Calculated properties

AlNbCN(11-20) surface (P3m1, no. 156), 6.4 Å thick; DFT-r2SCAN; ionization potential: 3.98 eV
Zr2Ni2GeSb(110) surface (I-42d, no. 122), 4.2 Å thick; DFT-HSE06; workfunction: 3.79 eV
W2Mo2S7Te (Pm, no. 6), Fe_{Mo} (next to 5 S and 1 Te), site fraction 1/4; r²SCAN+D3(BJ); unit-cell edge length a: 5.528 Å; b: 3.227 Å; cell parameter along the c axis: 12.71 Å; average distance from the dopant site to its 6 nearest neighbors: 2.409 Å; ΔV_atom/V_atom: -0.218 %
Mn7Co (Fm-3m), Cu substituting for Co, 1 in 4; DFT-r2SCAN (remark: doubtful: it includes the strain energy of another functional's geometry); substitutional energy: 0.60 eV
YScAl2N4 (P2/m); DFT-r2SCAN; unit-cell edge length a: 5.352 Å; b: 3.123 Å; cell parameter along the c axis: 5.410 Å
Ca2Pd4ZnGe3 (P-4m2, no. 115), Ag_{Pd} (site 1 of 3), site fraction 1/16; r²SCAN+SOC (remark: doubtful: it includes the strain energy of another functional's geometry); substitutional energy: 1.18 eV
TaCo2Ni (P4/mmm, no. 123), neutral Ta_{Ni}, 32 atoms per supercell; DFT-r2SCAN; mean radial shift ⟨Δr⟩ of the defect's first neighbours (negative if inward): 0.070 Å; largest atomic shift in the host crystal: 0.108 Å
PtPd2Au (R-3m), (11-20) surface, 11.1 Å film; MS-PBEl; workfunction: 4.81 eV
Tl2RuCl2Br4(001) surface (C2/m, no. 12), 11.6 Å thick; PET-OMat-S (machine-learned potential); surface formation energy: 0.04 J/m²
TaMo3Ge4Si4 (Pm, no. 6), As_{Si} (next to 3 Ge, 3 Mo, 2 Si and 2 Ta), site fraction 1/8; DFT-PBEsol; density of states within about 0.4 eV of the Fermi energy: 0.171 states/eV per atom
TaNb2C3(100) surface (P4/nmm, no. 129), 6.3 Å thick; HISS+SOC; calculated energy band gap: 0.00 eV
Sr2GeTe4 (Ama2, no. 40), neutral V_{Te} (site 1 of 3), 28 atoms per supercell; TPSSh; calculated widest gap in the density of states around E_F: 1.149 eV; calculated E_LUMO − E_HOMO: 1.149 eV